Simulation summary

According to PBEsol on HSE06 geometries, a Co_Si center in 3C-silicon carbide (space group F-43m) (spin-3/2 defect in the -2 charge state, nearly tetrahedral (Td) symmetry, 3C host) has a summed spin population Σρ(C) of 0.79 electrons, a summed spin population Σρ(Co) of 1.42 electrons and a summed spin population Σρ(Si) of 0.79 electrons.

According to HSE06 hybrid DFT, the (Mg_C + V_C) complex in diamond (carbon) (q = -2, S = 1, approximate D3d symmetry) has a summed spin population Σρ(C) of 1.95 electrons and a summed spin population Σρ(Mg) of 0.05 electrons.

According to PBEsol on HSE06 geometries, the (C_O + Zr_Hf) complex in monoclinic hafnia (q = +3, S = 1/2, 3-fold coordinated O site with a mean Hf–O distance of 2.08 Å, approximate C1 symmetry) has a summed spin population Σρ(C) of 0.49 electrons, a summed spin population Σρ(Hf) of 0.17 electrons, a summed spin population Σρ(O) of 0.33 electrons and a summed spin population Σρ(Zr) of 0.01 electrons.

At the r2SCAN on HSE06 geometries level, the (C_O + Mg_Hf) complex in HZO (space group Pc) (ferroelectric orthorhombic phase with alternating (001) planes of Hf and Zr, q = -1, S = 1/2, at the O site neighboring 2 Hf and 1 Zr at 2.11 Å on average, near-C1 symmetry) shows a summed spin population Σρ(C) of 0.61 electrons, a summed spin population Σρ(Hf) of 0.06 electrons, a summed spin population Σρ(Mg) of 0.01 electrons, a summed spin population Σρ(O) of 0.25 electrons and a summed spin population Σρ(Zr) of 0.07 electrons.